At the PBEsol+D3(BJ) level, ordered Sn0.5Si0.25Ge0.25O2 in Pmmm (remark: doubtful: the cell and its end members may not have kept one structure) shows an enthalpy of mixing ΔH_mix from the Pmmm end members SnGeO4 and SnSiO4 of -2.088 meV atom⁻¹.

At the PBE0@PBE level, Hf3SiO8 in Immm shows a computed E_gap of 5.36 eV.

At the PET-OMat-S (machine-learned potential) level, a neutral vacant Ga site in GaZnPS in R3m (28 atoms per supercell, pure elements as reference) shows a defect formation enthalpy ΔHf of 4.39 eV.

At the DFT-PBE level, FeSb(10-10) in P6_3/mmc (3.4-Å-thick slab) shows a work function of 4.37 eV.

According to DFT-PBEsol, Cu7Ni in Fm-3m has a lattice parameter a of 7.119 Å.

At the DFT-PBEsol level, ordered Ti0.75Zr0.25O2 in P-42m shows a ΔHf of -3.13 eV per atom.

At the EAM (force field) level, Ni2Au in C2/m (remark: without LO-TO splitting) shows a top zone-centre optical mode of 236 cm-1.

At the DFT-PBEsol level, ordered SrTe0.5S0.5 in P4/mmm shows a static k value of 18.8.

At the SevenNet-l3i5+D3(BJ) (machine-learned potential) level, a 2D form of ScInTe3 in Cm (layer count 1) shows a cleaving energy of 0.44 J/m2.

At the DFT-PBEsol level, a Nb dopant on a Mo site (3-fold site) in Mo2Hf2C3 in R3m (1-in-8 replacement) shows a density of states within about 0.4 eV of the Fermi energy of 0.446 states/eV per atom.

At the DFT-PBEsol level, TiZr2N3(001) in Immm (9.4-Å-thick slab) shows a work function of 2.79 eV.

At the PBEsol+D3(BJ) level, the (100) surface of Ga3Al2P2As3 in Imm2 (8.0 Å film) shows an E_vac − E_VBM of 5.32 eV.